Calculated properties

At the LAK on r²SCAN geometries level, AlP (F-43m) with Ge replacing 1.56% of the Al atoms (3.8×10²⁰ cm⁻³) (neutral dopants on a regular lattice, r2SCAN cell of the dopant-free crystal, SOC off) (remark: not checked against measurements; one dopant per cell can't show mixed charge states; dopant states pin the Fermi level, so the carrier count is an estimate) shows a number of free electrons per dopant of 0.36. According to r2SCAN, ZnO (P63mc) with Tl on 6.25% of the Zn sites (2.6×10²¹ cm⁻³) (periodic array of neutral dopants, at the undoped r2SCAN lattice, no spin-orbit coupling) (remark: not checked against measurements; one dopant per cell can't show mixed charge states) has a number of free electrons per dopant of 1.